r2SCAN on HSE06 geometries predicts that a technetium substitutional on aluminum (Tc_Al) in sapphire (Al2O3) (charge +2, spin 1, about C1 symmetry, nucleus: Al with 6 O at 1.84 to 1.96 Å, 3.32 Å from the atom with the most spin) has a quadrupole coupling constant CQ(²⁷Al) of -2.13 MHz and a net spin within the atom's Voronoi cell of 0.006 electrons.